Relaxed structures from a DFT study of interstitial He at the C core of the Frank partial of vacancy type in SiC (P63mc)

They can include metastable forms and reference structures, such as a clean host or a free molecule. Learned potentials proposed many of the starting structures, and made any amorphous part.

The defect in the dipole's cell (C360HeSi360), relaxed in r2SCAN:
721
Lattice="15.9459 -19.0004 0.0069 16.0182 19.0004 0.1043 0 0 12.3107" pbc="T T T"
Si 19.473 -8.433 0.049
C 21.252 -8.993 0.051
C 14.197 -6.488 0.051
C 19.481 -6.545 0.072
Si 15.982 -5.929 0.069
Si 21.236 -5.865 0.075
C 16.032 -4.059 0.105
C 21.253 -3.999 0.095
C 10.712 -3.709 0.067
Si 17.795 -3.437 0.111
Si 12.551 -3.337 0.104
C 9 2.868 0.115
Si 21.249 3.991 0.148
C 10.691 5.605 0.115
Si 7.117 5.752 0.064
C 16.012 5.93 0.124
C 21.276 5.851 0.107
Si 12.459 6.374 0.119
Si 17.771 6.571 0.116
C 7.126 7.658 0.063
C 12.469 8.253 0.097
C 17.769 8.463 0.091
Si 10.66 8.681 0.086
Si 15.992 9.077 0.091
C 10.663 10.563 0.065
C 17.875 -1.564 0.151
C 12.695 -1.512 0.187
Si 10.985 -0.872 0.235
Si 16.135 -0.935 0.162
Si 21.359 -0.913 0.152
C 16.128 0.93 0.194
Si 14.392 1.55 0.209
Si 19.541 1.551 0.224
C 14.296 3.409 0.163
C 19.494 3.422 0.157
Si 10.74 3.746 0.152
Si 16.034 4.056 0.154
C 11.048 0.917 0.294
C 21.277 0.916 0.305
Si 9.23 1.028 0.397
Si 6.396 0.19 1.164
C 4.482 -0.376 1.329
C 25.257 0.461 1.345
C 8.001 -3.322 1.405
C 2.622 -2.906 1.444
Si 4.452 -2.312 1.414
Si 0.779 0.324 1.42
C 16.779 -16.754 1.467
C 18.617 -14.196 1.518
C 13.232 -14.037 1.5
Si 15.031 -13.488 1.512
Si 20.402 -13.505 1.541
C 15.041 -11.569 1.542
C 9.731 -11.098 1.518
Si 13.286 -10.822 1.536
C 7.945 -8.386 1.501
Si 11.514 -8.147 1.539
C 6.165 -5.675 1.476
Si 7.971 -5.227 1.462
Si 24.228 -1.103 1.539
C 30.886 -0.307 1.535
Si 27.183 0.532 1.478
C 6.367 2.344 1.458
Si 2.662 2.879 1.469
C 20.399 -11.58 1.572
Si 18.605 -10.992 1.561
C 18.597 -9.093 1.581
C 13.266 -8.93 1.555
C 23.925 -8.745 1.6
Si 16.829 -8.455 1.577
Si 22.118 -8.304 1.596
C 16.844 -6.566 1.604
C 22.118 -6.436 1.61
C 11.521 -6.265 1.557
Si 18.61 -5.936 1.614
Si 13.34 -5.832 1.592
Si 23.865 -5.711 1.6
C 18.647 -4.063 1.643
C 13.399 -3.983 1.639
C 23.844 -3.89 1.598
Si 20.397 -3.404 1.642
Si 9.82 -3.013 1.609
Si 25.497 -2.977 1.592
C 29.107 -2.935 1.566
C 27.364 2.521 1.562
Si 29.186 3.027 1.574
Si 8.044 3.321 1.622
Si 23.878 3.801 1.577
C 8.033 5.228 1.616
C 23.933 5.648 1.588
Si 25.754 6.005 1.601
Si 9.779 6.1 1.645
Si 20.415 6.509 1.644
C 9.798 7.983 1.628
Si 7.983 8.377 1.604
C 15.124 8.422 1.634
C 20.418 8.391 1.622
Si 23.994 8.724 1.608
Si 13.329 8.94 1.631
Si 18.655 9.077 1.625
C 13.319 10.84 1.608
C 18.641 10.975 1.606
Si 11.51 11.297 1.601
Si 22.202 11.415 1.602
Si 16.857 11.632 1.604
C 11.495 13.213 1.589
C 16.839 13.553 1.583
Si 13.216 14.086 1.58
Si 18.636 14.171 1.576
Si 14.968 16.753 1.553
Si 15.184 -3.417 1.65
C 15.28 -1.553 1.699
C 20.492 -1.543 1.684
Si 13.552 -0.916 1.724
Si 18.733 -0.937 1.695
Si 16.96 1.562 1.733
C 11.682 3.321 1.705
C 16.897 3.438 1.696
C 22.093 3.36 1.691
Si 13.412 3.989 1.697
Si 18.643 4.056 1.692
C 13.373 5.841 1.663
C 18.642 5.931 1.659
Si 15.126 6.536 1.659
C 9.955 -1.182 1.801
C 13.57 0.926 1.758
C 18.698 0.928 1.752
Si 11.83 1.506 1.808
Si 22.168 1.515 1.883
C 8.769 -0.078 2.043
C 7.287 -0.566 2.608
Si 24.477 1.276 2.831
Si 7.181 -2.514 2.898
Si 3.516 0.281 2.924
He 5.454 0.954 2.852
C 14.038 -16.692 3.004
Si 15.871 -16.098 3.013
C 15.913 -14.172 3.046
Si 12.381 -13.297 3.043
Si 8.847 -7.849 3.04
C 8.833 -5.95 3.019
Si 5.312 -4.948 3.007
C 5.343 -3.005 2.968
C 1.695 -0.334 2.956
C 28.056 -0.27 3.039
C 3.577 2.244 2.999
Si 5.41 2.978 3.026
Si 17.712 -13.554 3.062
C 17.716 -11.634 3.093
C 12.383 -11.383 3.07
Si 15.942 -10.968 3.087
Si 21.263 -10.881 3.121
Si 10.637 -10.568 3.06
C 15.935 -9.073 3.109
C 21.252 -8.993 3.129
C 10.6 -8.677 3.071
Si 14.178 -8.365 3.101
Si 19.473 -8.432 3.126
Si 24.798 -8.04 3.141
C 14.196 -6.488 3.128
C 19.481 -6.545 3.15
C 24.8 -6.17 3.138
Si 15.982 -5.929 3.146
Si 10.662 -5.572 3.095
Si 26.521 -5.269 3.134
C 10.711 -3.708 3.145
Si 22.991 -3.316 3.136
C 26.492 -3.339 3.128
Si 28.156 -2.334 3.1
C 23.155 -1.42 3.11
Si 29.956 0.356 3.072
C 24.698 3.094 3.094
Si 26.543 3.326 3.111
C 5.381 4.904 3.081
C 26.601 5.248 3.135
Si 7.124 5.758 3.143
Si 23.075 6.33 3.139
C 7.127 7.661 3.142
C 23.077 8.205 3.146
C 10.663 10.563 3.143
C 21.304 10.846 3.143
C 15.973 10.98 3.147
Si 14.174 11.55 3.142
Si 19.538 11.585 3.141
C 14.145 13.492 3.123
C 19.527 13.505 3.119
Si 15.925 14.184 3.118
C 15.897 16.113 3.096
Si 17.719 16.74 3.085
Si 21.236 -5.865 3.153
C 16.032 -4.059 3.183
C 21.253 -3.999 3.173
Si 17.795 -3.437 3.189
Si 12.55 -3.336 3.182
C 17.875 -1.564 3.229
Si 16.135 -0.935 3.24
Si 21.359 -0.913 3.229
C 8.989 2.867 3.194
C 14.296 3.409 3.241
C 19.494 3.422 3.235
Si 10.734 3.745 3.231
Si 21.249 3.991 3.225
Si 16.034 4.056 3.232
C 10.69 5.605 3.193
C 16.011 5.93 3.202
C 21.276 5.852 3.184
Si 12.459 6.374 3.197
Si 17.771 6.571 3.194
C 12.469 8.253 3.174
C 17.768 8.463 3.169
Si 10.66 8.681 3.164
Si 21.321 8.956 3.156
Si 15.991 9.077 3.169
C 12.693 -1.511 3.265
Si 10.982 -0.87 3.312
C 16.128 0.93 3.272
Si 14.391 1.55 3.286
Si 19.541 1.551 3.301
C 11.041 0.918 3.372
C 21.277 0.916 3.383
Si 9.218 1.024 3.471
C 4.481 -0.376 4.441
Si 6.375 0.194 4.35
C 25.257 0.461 4.422
C 16.778 -16.754 4.547
Si 7.971 -5.226 4.54
C 8 -3.32 4.485
C 2.621 -2.909 4.522
Si 4.45 -2.313 4.501
Si 0.777 0.323 4.508
Si 2.661 2.879 4.546
C 18.616 -14.197 4.598
C 13.232 -14.037 4.577
Si 15.031 -13.488 4.59
Si 20.402 -13.506 4.631
C 15.041 -11.569 4.62
C 9.731 -11.097 4.595
Si 18.605 -10.992 4.64
Si 13.286 -10.822 4.614
C 13.266 -8.93 4.632
C 7.945 -8.386 4.579
Si 11.514 -8.146 4.616
C 11.52 -6.265 4.634
C 6.165 -5.675 4.554
C 29.107 -2.935 4.644
Si 24.228 -1.103 4.617
C 30.885 -0.308 4.615
Si 27.183 0.532 4.556
C 6.352 2.303 4.56
C 27.364 2.521 4.639
Si 14.967 16.753 4.632
C 20.399 -11.58 4.653
C 18.597 -9.094 4.659
C 23.925 -8.746 4.679
Si 16.829 -8.455 4.655
Si 22.118 -8.304 4.674
C 16.844 -6.566 4.682
C 22.118 -6.436 4.688
Si 18.61 -5.936 4.692
Si 13.34 -5.831 4.67
Si 23.866 -5.711 4.678
C 18.647 -4.063 4.721
C 13.399 -3.983 4.716
C 23.844 -3.89 4.676
Si 15.184 -3.417 4.728
Si 20.397 -3.404 4.72
Si 9.818 -3.013 4.688
Si 25.497 -2.977 4.67
Si 29.186 3.027 4.652
Si 8.039 3.311 4.71
Si 23.878 3.801 4.655
C 8.031 5.222 4.695
C 23.933 5.648 4.666
C 13.373 5.84 4.741
C 18.642 5.931 4.736
Si 25.754 6.005 4.678
Si 9.778 6.098 4.724
Si 15.126 6.536 4.736
Si 20.415 6.509 4.721
C 9.797 7.982 4.706
Si 7.983 8.377 4.684
C 15.123 8.422 4.712
C 20.418 8.391 4.699
Si 23.994 8.724 4.686
Si 13.329 8.94 4.709
Si 18.655 9.077 4.703
C 13.319 10.84 4.686
C 18.641 10.975 4.684
Si 11.51 11.297 4.68
Si 22.202 11.415 4.68
Si 16.857 11.631 4.682
C 11.495 13.213 4.667
C 16.838 13.552 4.66
Si 13.215 14.086 4.658
Si 18.635 14.17 4.654
C 15.279 -1.553 4.776
C 20.492 -1.543 4.762
Si 13.552 -0.916 4.802
Si 18.733 -0.937 4.772
C 13.569 0.926 4.834
C 18.698 0.928 4.83
Si 16.96 1.562 4.81
C 11.681 3.321 4.782
C 16.897 3.438 4.774
C 22.093 3.36 4.768
Si 13.412 3.989 4.774
Si 18.643 4.056 4.769
C 9.953 -1.182 4.881
Si 11.829 1.506 4.885
Si 22.168 1.515 4.961
C 8.77 -0.075 5.129
C 7.298 -0.58 5.718
Si 24.477 1.276 5.909
C 5.345 -3.009 6.048
Si 7.183 -2.523 5.985
C 1.711 -0.327 6.034
Si 3.561 0.299 5.998
C 14.038 -16.692 6.082
Si 15.871 -16.098 6.091
C 15.912 -14.172 6.124
Si 17.711 -13.554 6.14
Si 12.381 -13.297 6.121
C 12.383 -11.383 6.148
Si 10.637 -10.568 6.138
C 10.6 -8.677 6.148
Si 8.847 -7.849 6.118
C 8.833 -5.95 6.097
Si 5.312 -4.951 6.086
C 28.056 -0.27 6.117
C 3.585 2.235 6.076
Si 5.404 2.912 6.103
C 17.716 -11.635 6.171
Si 15.942 -10.968 6.165
Si 21.264 -10.882 6.2
C 15.935 -9.073 6.186
C 21.252 -8.994 6.208
Si 14.178 -8.365 6.179
Si 19.473 -8.433 6.204
Si 24.798 -8.041 6.219
C 14.197 -6.488 6.206
C 19.481 -6.545 6.227
C 24.8 -6.17 6.216
Si 15.982 -5.929 6.224
Si 21.236 -5.865 6.23
Si 10.662 -5.572 6.173
Si 26.521 -5.269 6.212
C 10.711 -3.708 6.223
Si 22.991 -3.316 6.214
C 26.492 -3.339 6.206
Si 28.156 -2.334 6.178
C 23.155 -1.42 6.188
Si 29.955 0.356 6.151
C 24.698 3.094 6.172
Si 26.543 3.326 6.189
C 5.381 4.877 6.158
C 26.601 5.248 6.213
Si 7.117 5.748 6.221
Si 23.075 6.33 6.217
C 7.126 7.656 6.22
C 23.077 8.205 6.223
C 17.768 8.463 6.247
Si 10.66 8.681 6.242
Si 21.321 8.956 6.234
Si 15.992 9.077 6.247
C 10.663 10.562 6.221
C 21.304 10.846 6.221
C 15.974 10.98 6.225
Si 14.174 11.551 6.22
Si 19.538 11.585 6.219
C 14.146 13.493 6.2
C 19.527 13.505 6.197
Si 15.927 14.186 6.196
C 15.899 16.115 6.174
Si 17.723 16.748 6.162
C 16.032 -4.059 6.261
C 21.253 -3.999 6.25
Si 17.795 -3.437 6.266
Si 12.55 -3.336 6.26
C 17.875 -1.564 6.306
C 12.694 -1.511 6.343
Si 16.135 -0.935 6.317
Si 21.359 -0.913 6.307
C 16.127 0.93 6.349
C 8.992 2.865 6.274
C 14.296 3.409 6.318
C 19.494 3.422 6.312
Si 10.736 3.745 6.309
Si 21.249 3.991 6.303
Si 16.034 4.056 6.309
C 10.69 5.604 6.271
C 16.011 5.93 6.279
C 21.276 5.852 6.262
Si 12.459 6.374 6.275
Si 17.771 6.571 6.271
C 12.468 8.252 6.252
Si 10.983 -0.871 6.391
Si 14.391 1.55 6.363
Si 19.541 1.551 6.379
C 11.046 0.917 6.45
C 21.277 0.916 6.461
Si 9.227 1.025 6.555
Si 6.353 0.23 7.388
C 4.491 -0.359 7.504
C 25.256 0.461 7.5
C 16.78 -16.753 7.624
C 6.165 -5.677 7.632
Si 7.971 -5.227 7.619
C 8 -3.323 7.565
C 2.626 -2.902 7.599
Si 4.456 -2.308 7.574
Si 0.784 0.324 7.581
Si 27.183 0.532 7.634
C 6.349 2.285 7.634
Si 2.663 2.877 7.623
C 18.616 -14.2 7.675
C 13.232 -14.037 7.655
Si 15.03 -13.488 7.668
Si 20.405 -13.516 7.703
C 15.041 -11.569 7.697
C 20.4 -11.586 7.729
C 9.731 -11.098 7.673
Si 18.607 -10.995 7.717
Si 13.285 -10.822 7.691
C 18.598 -9.095 7.736
C 13.266 -8.93 7.71
Si 16.83 -8.456 7.732
C 7.945 -8.387 7.656
Si 11.514 -8.147 7.694
C 11.521 -6.265 7.712
Si 13.34 -5.832 7.747
Si 25.497 -2.977 7.748
C 29.108 -2.934 7.721
Si 24.228 -1.103 7.694
C 30.888 -0.307 7.692
C 27.364 2.522 7.717
Si 29.186 3.027 7.73
Si 23.877 3.801 7.732
C 23.933 5.648 7.744
C 11.495 13.213 7.744
C 16.84 13.555 7.738
Si 13.216 14.087 7.736
Si 18.638 14.173 7.731
Si 14.969 16.754 7.71
C 23.925 -8.747 7.756
Si 22.118 -8.304 7.751
C 16.845 -6.567 7.759
C 22.118 -6.436 7.766
Si 18.61 -5.936 7.77
Si 23.866 -5.711 7.756
C 18.647 -4.063 7.798
C 13.4 -3.983 7.794
C 23.844 -3.89 7.753
Si 15.184 -3.418 7.805
Si 20.397 -3.404 7.798
Si 9.819 -3.012 7.766
C 20.492 -1.543 7.839
Si 18.733 -0.937 7.85
Si 8.04 3.307 7.787
C 22.093 3.36 7.846
Si 18.643 4.056 7.847
C 8.029 5.218 7.773
C 13.373 5.84 7.818
C 18.642 5.931 7.814
Si 25.754 6.004 7.756
Si 9.777 6.096 7.802
Si 15.126 6.536 7.814
Si 20.415 6.509 7.799
C 9.797 7.981 7.784
Si 7.982 8.374 7.761
C 15.124 8.422 7.79
C 20.418 8.391 7.777
Si 23.994 8.724 7.764
Si 13.329 8.94 7.787
Si 18.655 9.077 7.781
C 13.319 10.84 7.763
C 18.641 10.975 7.762
Si 11.51 11.297 7.757
Si 22.202 11.414 7.758
Si 16.857 11.633 7.759
C 15.28 -1.554 7.854
Si 13.553 -0.916 7.88
C 13.571 0.926 7.912
C 18.698 0.928 7.908
Si 16.961 1.562 7.888
C 11.682 3.321 7.86
C 16.897 3.438 7.851
Si 13.413 3.989 7.852
C 9.951 -1.18 7.959
Si 11.832 1.506 7.963
Si 22.167 1.515 8.038
C 8.767 -0.068 8.204
C 7.284 -0.559 8.77
Si 24.477 1.276 8.986
C 5.346 -3.005 9.123
Si 7.181 -2.513 9.057
C 1.716 -0.325 9.109
Si 3.565 0.306 9.073
C 14.039 -16.691 9.159
Si 15.872 -16.097 9.168
C 15.912 -14.172 9.202
Si 17.711 -13.555 9.217
Si 12.381 -13.296 9.199
C 17.716 -11.636 9.248
C 12.383 -11.383 9.225
Si 15.942 -10.969 9.242
Si 10.637 -10.568 9.215
C 10.601 -8.677 9.226
Si 8.848 -7.85 9.195
C 8.835 -5.952 9.174
Si 5.313 -4.949 9.163
C 28.056 -0.269 9.195
Si 29.957 0.356 9.228
C 3.585 2.237 9.154
Si 5.404 2.909 9.18
C 24.698 3.094 9.25
C 5.382 4.873 9.234
Si 17.726 16.751 9.24
Si 21.264 -10.883 9.276
C 15.935 -9.073 9.264
C 21.252 -8.995 9.284
Si 14.178 -8.366 9.256
Si 19.473 -8.433 9.282
Si 24.798 -8.041 9.296
C 14.197 -6.488 9.283
C 19.481 -6.545 9.305
C 24.8 -6.17 9.294
Si 15.983 -5.929 9.302
Si 21.236 -5.865 9.308
Si 10.663 -5.572 9.25
Si 26.521 -5.269 9.29
C 16.032 -4.059 9.338
C 21.253 -3.999 9.328
C 10.712 -3.708 9.3
Si 17.796 -3.437 9.344
Si 12.551 -3.336 9.337
Si 22.991 -3.316 9.291
C 26.492 -3.339 9.283
Si 28.156 -2.334 9.255
C 23.155 -1.42 9.266
Si 26.543 3.326 9.266
C 26.601 5.248 9.291
C 10.69 5.604 9.349
Si 7.117 5.747 9.299
C 21.276 5.851 9.34
Si 23.075 6.33 9.294
Si 17.771 6.571 9.349
C 7.126 7.655 9.297
C 23.077 8.205 9.301
C 12.468 8.253 9.33
C 17.769 8.463 9.324
Si 10.66 8.681 9.32
Si 21.321 8.956 9.311
Si 15.992 9.078 9.324
C 10.663 10.562 9.298
C 21.304 10.846 9.299
C 15.974 10.981 9.302
Si 14.174 11.552 9.298
Si 19.538 11.586 9.297
C 14.146 13.493 9.278
C 19.528 13.506 9.275
Si 15.928 14.188 9.273
C 15.901 16.117 9.251
C 17.875 -1.564 9.384
C 12.694 -1.511 9.42
Si 16.135 -0.935 9.395
Si 21.359 -0.913 9.385
C 16.128 0.93 9.427
Si 14.393 1.55 9.441
C 8.992 2.865 9.351
C 14.297 3.409 9.396
C 19.494 3.422 9.39
Si 10.737 3.745 9.387
Si 21.249 3.991 9.38
Si 16.034 4.056 9.387
C 16.012 5.93 9.357
Si 12.459 6.374 9.352
Si 10.984 -0.871 9.468
C 11.047 0.918 9.527
C 21.277 0.916 9.538
Si 19.541 1.551 9.456
Si 9.227 1.025 9.631
Si 6.355 0.231 10.449
C 8.002 -3.322 10.637
C 4.493 -0.358 10.575
C 25.257 0.461 10.578
C 16.781 -16.752 10.701
C 13.232 -14.037 10.733
Si 15.03 -13.488 10.745
C 7.945 -8.387 10.734
C 6.166 -5.676 10.709
Si 7.972 -5.228 10.694
C 2.627 -2.902 10.677
Si 4.457 -2.307 10.65
Si 0.785 0.324 10.657
Si 27.183 0.532 10.711
C 6.351 2.287 10.709
Si 2.665 2.878 10.703
C 18.616 -14.199 10.751
Si 20.403 -13.512 10.778
C 15.041 -11.569 10.775
C 20.399 -11.583 10.805
C 9.731 -11.098 10.751
Si 18.606 -10.994 10.793
Si 13.286 -10.822 10.769
C 18.597 -9.094 10.814
C 13.266 -8.93 10.788
C 23.925 -8.747 10.833
Si 16.829 -8.456 10.81
Si 22.118 -8.304 10.828
Si 11.514 -8.147 10.771
C 16.844 -6.567 10.837
C 22.118 -6.436 10.843
C 11.521 -6.265 10.789
Si 18.61 -5.936 10.847
Si 13.341 -5.832 10.825
Si 23.866 -5.711 10.833
C 23.844 -3.89 10.831
Si 9.82 -3.012 10.842
Si 25.497 -2.977 10.825
C 29.108 -2.934 10.799
Si 24.228 -1.103 10.772
C 30.889 -0.306 10.769
C 27.364 2.522 10.795
Si 29.186 3.027 10.807
Si 23.877 3.801 10.81
C 23.933 5.648 10.821
Si 25.754 6.004 10.834
Si 7.982 8.375 10.838
Si 23.994 8.724 10.841
C 13.319 10.84 10.841
C 18.641 10.976 10.839
Si 11.511 11.298 10.834
Si 22.202 11.414 10.835
Si 16.858 11.633 10.837
C 11.495 13.213 10.822
C 16.84 13.555 10.816
Si 13.216 14.087 10.813
Si 18.638 14.173 10.809
Si 14.969 16.755 10.787
C 18.647 -4.063 10.876
C 13.4 -3.983 10.871
Si 15.184 -3.418 10.883
Si 20.397 -3.404 10.875
C 15.28 -1.554 10.931
C 20.492 -1.543 10.917
Si 18.733 -0.937 10.928
Si 8.042 3.309 10.864
C 11.684 3.321 10.937
C 16.897 3.438 10.929
C 22.093 3.36 10.924
Si 13.414 3.99 10.929
Si 18.643 4.056 10.925
C 8.029 5.219 10.85
C 13.374 5.841 10.896
C 18.642 5.931 10.892
Si 9.778 6.097 10.879
Si 15.127 6.536 10.891
Si 20.415 6.509 10.877
C 9.797 7.981 10.861
C 15.124 8.422 10.867
C 20.418 8.391 10.855
Si 13.33 8.94 10.864
Si 18.655 9.077 10.858
C 9.955 -1.181 11.036
Si 13.553 -0.916 10.957
C 13.572 0.926 10.99
C 18.698 0.928 10.985
Si 11.833 1.507 11.04
Si 16.961 1.562 10.966
Si 22.167 1.515 11.116
C 8.771 -0.072 11.279
C 7.293 -0.57 11.829
Si 7.182 -2.524 12.13
Si 3.564 0.302 12.147
Si 24.477 1.276 12.064
C 14.038 -16.691 12.236
Si 15.871 -16.098 12.245
Si 5.313 -4.951 12.24
C 5.346 -3.009 12.198
C 1.712 -0.325 12.185
C 3.588 2.238 12.233
C 15.912 -14.172 12.279
Si 17.712 -13.554 12.294
Si 12.381 -13.297 12.276
C 17.716 -11.635 12.325
C 12.383 -11.383 12.303
Si 15.942 -10.968 12.319
Si 10.637 -10.568 12.293
C 15.935 -9.073 12.342
C 10.601 -8.677 12.304
Si 14.178 -8.365 12.334
Si 8.848 -7.85 12.273
C 8.834 -5.951 12.251
Si 10.663 -5.572 12.328
Si 28.156 -2.334 12.333
C 23.155 -1.42 12.343
C 28.056 -0.27 12.272
Si 29.956 0.356 12.304
Si 5.408 2.922 12.254
C 24.698 3.094 12.327
Si 26.543 3.326 12.344
C 5.379 4.884 12.308
C 15.9 16.116 12.328
Si 17.724 16.75 12.317
Si 21.263 -10.881 12.352
Si 24.798 -8.04 12.373
C 24.8 -6.17 12.371
Si 26.521 -5.269 12.367
Si 22.991 -3.316 12.369
C 26.492 -3.339 12.361
C 26.601 5.248 12.368
Si 23.075 6.33 12.372
C 23.077 8.205 12.379
Si 21.321 8.956 12.389
C 21.304 10.846 12.376
C 15.974 10.981 12.38
Si 14.174 11.551 12.375
Si 19.538 11.585 12.374
C 14.146 13.493 12.355
C 19.528 13.505 12.352
Si 15.927 14.187 12.351
